Computed values

Zr6AlSiC4 (P-6m2, #187); MACE-MPA-0 (machine-learned potential); lowest optical phonon at the zone centre (negative if imaginary): 62.86 cm⁻¹
zinc-blende GaAs (F-43m), +1% biaxial strain in the (110) plane; PBE+D3; lowest optical phonon at the zone centre (negative if imaginary): 252.1 cm⁻¹
ordered InP0.5Sb0.5 (P3m1, #156); PBE+D3; lowest optical phonon at the zone centre (negative if imaginary): 27.83 cm⁻¹
Pb3CdS4 (R-3m, #166); PET-MAD-S 1.6 (machine-learned potential); lowest optical phonon at the zone centre (negative if imaginary): 36.78 cm⁻¹
Sc3AlO6 (R3, #146); RPBE; lowest optical phonon at the zone centre (negative if imaginary): 198.6 cm⁻¹
RuPtCo4Si6 (I-42m, #121); PET-OMat-S (machine-learned potential); lowest optical phonon at the zone centre (negative if imaginary): 84.09 cm⁻¹
SrGa2 (P6/mmm, #191); r2SCAN; lowest optical phonon at the zone centre (negative if imaginary): 82.18 cm⁻¹
AuSb2 (Pa-3); r2SCAN; lowest optical phonon at the zone centre (negative if imaginary): 45.85 cm⁻¹
CoCuAl2 (Pmc21); PET-OMat-S (machine-learned potential); lowest optical phonon at the zone centre (negative if imaginary): 82.82 cm⁻¹
ScNbGe2 (Pmn2_1, #31); PET-OMat-S (machine-learned potential); lowest optical phonon at the zone centre (negative if imaginary): 87.67 cm⁻¹
PbSi4C5 (R3m, #160); SevenNet-l3i5 (machine-learned potential); lowest optical phonon at the zone centre (negative if imaginary): 76.93 cm⁻¹
ordered Si0.5Ge0.5 (P-6m2, #187), (10-10)-plane biaxial strain: -1%; PBE; lowest optical phonon at the zone centre (negative if imaginary): 66.47 cm⁻¹